Computed values

We ran hybrid DFT (HSE06) on the (11-1) facet of Ag3P11 (space group Cm) (top layer a half-occupied layer of Ag, then AgP, from the bulk band edges) and found that its ionization potential is 5.14 eV. We ran r2SCAN with HSE06 band edges on V on In's site in bixbyite In2O3 (space group Ia-3) (site 24d at 0.28 0 0.25) (remark: further charges may be stable) and found that its transition level above valence band (+2/+1) is 1.66 eV and its transition level below conduction band (+2/+1) is 0.93 eV. When a H_i center in TiSnO4 (space group I4_1md) (in the growth that favours it most) is calculated with r2SCAN with HSE06 band edges (remark: further charges may be stable), the formation energy with Fermi level at valence band top (charge +1) is -2.04 eV and the formation energy with Fermi level at valence band top (charge 0) is 1.14 eV. We ran hybrid DFT (HSE06) on a Vac_O center in Pb2NbO2(SeO3)2Cl (space group P2_1) (site 2a at 0.33 0.51 0.76) (remark: further charges may be stable) and found that its transition level above valence band (+2/0) is 2.22 eV and its transition level below conduction band (+2/0) is 1.37 eV.